{"formula": "Ge6SiO8", "sg": "P63mc", "xc": "SevenNet-l3i5 (machine-learned potential)", "volume [Å³ per atom]": 17.1}